Calculated properties

Crystal, Symmetry, Case, Theory, Mean isomer shift against CaSnO3 or SnO2 [mm/s]
rhombohedral ZrV6Sn4, R-3m, tin-119 Mössbauer spectra, r²SCAN, 1.63
Ta4Ni5Sn5, I-4, 119Sn Mössbauer spectrum, r²SCAN, 1.52
Sr2NiPd3Sn4, P-4m2, 119Sn Mössbauer spectrum, r²SCAN, 1.84
Co4Sn5, P21/m, 119Sn Mössbauer spectrum, r²SCAN, 1.83
monoclinic Ba10Sn5Te14S6, Pm, tin-119 Mössbauer spectra, r²SCAN+rVV10, 1.64
monoclinic PbSn3S4, Pm, tin-119 Mössbauer spectra, r²SCAN+rVV10, 3.33
tetragonal Ba2AgAu3Sn4, P-4m2, tin-119 Mössbauer spectra, r²SCAN, 2.10
monoclinic PtAuSn6, C2/m, tin-119 Mössbauer spectra, r²SCAN, 2.29
MnCu5Sn2, P4/mmm, 119Sn Mössbauer spectrum, r²SCAN, 1.50
monoclinic Ba2GaSn2, C2/m, tin-119 Mössbauer spectra, r²SCAN, 2.11
SnF2, Cc, 119Sn Mössbauer spectrum, r²SCAN+rVV10, 3.64
tetragonal InGaSn5, P4/mmm, tin-119 Mössbauer spectra, r²SCAN, 2.87
tetragonal La2AgZn3Sn4, P-4m2, tin-119 Mössbauer spectra, r²SCAN, 1.94
monoclinic Sr5Zn2Sn5, C2/m, tin-119 Mössbauer spectra, r²SCAN, 2.13
monoclinic In2Sn3S7, P21/m, tin-119 Mössbauer spectra, r²SCAN, 2.90
orthorhombic RhPd2Sn2, Cmc21, tin-119 Mössbauer spectra, r²SCAN, 1.60